| Compound | Theory | Remark | Result |
|---|---|---|---|
| ZnS(110) (F4̄3m) on a LiO(0001) (P6₃/mmc) substrate, coincidence cell 2 | r²SCAN+rVV10 | - | separation work 0.622 J m⁻²; minimum interfacial distance 1.96 Å; interface dipole potential step ΔV 2.02 eV |
| BaTiO₃(112̄0) (R3m)/Ba₂ZrO₄(001) (I4/mmm) heterostructure | r²SCAN+rVV10 with HSE06 band edges | - | valence-band edge of the film above that of the substrate -1.24 eV; conduction-band edge of the film above that of the substrate -2.19 eV |
| AgInS₂(101) (I4̄2d)/GaSb(110) (F4̄3m) heterostructure | r²SCAN+rVV10 with HSE06 band edges | - | valence-band edge of the film above that of the substrate -1.19 eV; conduction-band edge of the film above that of the substrate -0.354 eV |
| P21/c MoO2(10-1) on F-43m InAs(110) | r²SCAN+rVV10 with HSE06 band edges | this method failed a lab check: a barrier's change between two metals on one substrate | Schottky barrier to the conduction band -0.326 eV; Schottky barrier to the valence band 0.617 eV |